DFT results

Formula; System; Theory; Remark; Core-level C 1s binding-energy shift (relative to C bonded to 2 H, N and C in gaseous NEt3, after adding the adsorbate-free surface's work function) [eV]
bare Cu(111); "C atom (in a molecule with no bond to the surface; bonded to 2 H, N and C; one of 3 alike) of intact adsorbed NEt3, coverage 1.14 per nm²"; RPBE ΔSCF on r²SCAN+rVV10 geometries; "not checked against measurements; a charge-transfer final state, so the main line may lie higher"; -1.03